| formula | space group | system | method | dNN(Ca–O) at q = +1 [angstrom] | displacement of Ca from the lattice site in charge state +1 [angstrom] |
|---|---|---|---|---|---|
| YAG (Y3Al5O12) | Ia-3d | Ca on Y's site | HSE06 hybrid DFT | 2.32 | 0.23 |